When Bi3 Pd1 in Im-3 is calculated with r2SCAN+rVV10, the density of states at the Fermi level is 0.51 per eV per atom.
We ran r2SCAN on Mg2 Ni3 Rh1 in P63/mmc and found that its density of states at the Fermi level is 0.50 per eV per atom.
When MgPd2Al2 in P4/mbm is calculated with r2SCAN, the density of states at the Fermi level is 0.21 per eV per atom.
We ran r2SCAN on Co1 Mg2 Ru1 Sb2 in Ibam and found that its density of states at the Fermi level is 0.52 per eV per atom.
When Al6 Ga1 Zn8 in P-3 is calculated with r2SCAN, the density of states at the Fermi level is 0.33 per eV per atom.
We ran r2SCAN on EuCu4Ga in Cmmm and found that its density of states at the Fermi level is 0.59 per eV per atom.
We ran r2SCAN on LaYNi4Sn2 in P-6m2 and found that its density of states at the Fermi level is 0.68 per eV per atom.
We ran r2SCAN on Rh6PtAl in C2/m and found that its density of states at the Fermi level is 1.11 per eV per atom.